{"compound": "TiPtSn", "space_group": "P63/mmc", "method": "PET-MAD-S 1.6 (machine-learned potential)", "c44 [GPa]": 53.28, "Poisson's ratio νH in the Hill approximation": 0.359, "longitudinal sound speed in the polycrystalline material [km s⁻¹]": 4.331, "shear sound speed (polycrystalline) [km s⁻¹]": 2.029, "θD from elastic constants [K]": 262.3}
{"compound": "VNiGe", "space_group": "P4/nmm", "method": "MACE-MPA-0 (machine-learned potential)", "c44 [GPa]": 17.14, "Poisson's ratio νH in the Hill approximation": 0.390, "longitudinal sound speed in the polycrystalline material [km s⁻¹]": 5.226, "shear sound speed (polycrystalline) [km s⁻¹]": 2.221, "θD from elastic constants [K]": 318.8}